1. Ti(0001)/4H-SiC(0001) contact with an interfacial Cl interstitial, areal density 3.05 × 10¹⁴ cm⁻²: hybrid DFT (HSE06) (remark: the contact is strongly strained; a lone dopant may differ; an idealized interface; the same calculation in r2SCAN failed its lab check on Si and Ge) relative energy of the interstitial in the interior of 4H-SiC (main interface site = 0) 10.16 eV, interstitial site energy at the interface, referenced to the main interface site 0.00 eV, energy change on moving from the main interface site to an interstitial site in the bulk of titanium 0.25 eV
2. Sb impurity on a mixed (Ge,Si) site at the interface between C49-TiSi₂(010) and Si₀.₅Ge₀.₅(001), areal density 1.62 × 10¹⁴ cm⁻²: hybrid DFT (HSE06) (remark: a lone dopant may differ; an idealized interface; the same calculation in r2SCAN failed its lab check) ΔE (substituting for Ge in bulk Si₀.₅Ge₀.₅, relative to the main interface site) 1.31 eV, energy relative to the main interface site (Si site, third atomic layer of Si₀.₅Ge₀.₅) 0.72 eV, energy difference between the substitutional Si site in the first atomic layer of C49-TiSi₂ and the main interface site (former minus latter) 0.00 eV, ΔE(X_Si, bulk C49-TiSi₂), referenced to the main interface site 1.85 eV
3. Al- or Ga-site Si at the Al₀.₅Ga₀.₅As-on-GaAs(001) interface, areal density 1.56 × 10¹⁴ cm⁻²: hybrid DFT (HSE06) ΔE (substituting for Ga in bulk GaAs, relative to the main interface site) 0.00 eV, E(Ga site, 2nd GaAs atomic layer) − E(main interface site) 0.00 eV, energy change on moving the impurity from the main interface site to the Al site in the first atomic layer of Al₀.₅Ga₀.₅As -0.01 eV, ΔE (substituting for Ga in bulk Al₀.₅Ga₀.₅As, relative to the main interface site) 0.00 eV
4. Al in place of Ge at the interface of TiGe2(010) on Ge(001), 1.24×10¹⁴ per cm²: DFT (r2SCAN) (remark: the contact is strongly strained; an idealized interface; this method failed its lab check) energy difference ΔE for Ge-site substitution in bulk-like Ge, measured from the main interface site 0.51 eV, E(Ge site, 7th Ge atomic layer) − E(main interface site) 0.46 eV, energy for Ge-site substitution in the third atomic layer of Ge with respect to the main interfacial site 0.25 eV, energy for Ge-site substitution in the second atomic layer of Ge with respect to the main interfacial site 0.00 eV, substitutional impurity energy in the first atomic plane of germanium, referenced to the principal interfacial site 0.01 eV, E(Ge site, 2nd TiGe₂ atomic layer) − E(main interface site) 0.08 eV